First-principles data

Q: What does DFT-PBEsol give for Ba3Hf2O7 (Ruddlesden-Popper) ((001) film at 0% biaxial strain, space group I4/mmm, the ideal Ruddlesden-Popper cell's axes a ≤ b) (remark: the same calculation in r2SCAN+rVV10 missed its lab check; r2SCAN+rVV10 missed a lab check of how strain shifts anatase's soft mode)?
A: The polar soft-mode frequency ωSM along a is 99 cm-1, the b-axis soft-mode frequency is 99 cm-1, the c-axis soft-mode frequency is 121 cm-1, the soft-mode fraction of the ionic dielectric constant along a is 0.26, the soft-mode dielectric strength normalised to the sum over all polar phonons (E ∥ b) is 0.26 and the fraction of the c-axis ionic permittivity due to the soft mode is 0.27.